Calculated properties

SnMoSeS3 (Pm)
functional: PBE+D3(BJ)
volume: 20.6 A^3/atom

C2Si (P3m1)
functional: PET-MAD-S 1.6 (machine-learned potential)
volume: 8.8 A^3/atom